First-principles data

r²SCAN+rVV10 predicts that PtZrSe4 (P2/c) has a ΔHf of -0.92 eV atom⁻¹.
HSE06 with spin-orbit coupling where it matters gives BeGeN2 (Pmc21) (carriers: electrons) an electron band mass of 0.31 mₑ.
PBEsol predicts that Zr6CuBi2 (P-62m) has a ΔHf of -0.35 eV atom⁻¹.
HSE06, on the structure from r²SCAN gives ordered K0.5Na0.5AlSiO4 (P1) a high-frequency dielectric constant (HSE06) of 2.32.
r²SCAN+rVV10 gives RbBaP (Pnma) a ρ of 3.91 g/cm^3, an energy above the lowest-energy combination of other phases of -44 meV/atom and an E_coh per atom of 3.10 eV atom⁻¹.
r2SCAN predicts that LiAg2Sn (P4/mmm) has a magnetic moment of 0.00 μB per atom.
r2SCAN predicts that TaSiSb (P4/nmm) has a ρ(300 K) for 8 nm × 8 nm wire from r2SCAN of 72.9 μΩ cm.
r2SCAN gives K4OCl2 (I4/mmm) a ΔHf of -1.75 eV atom⁻¹.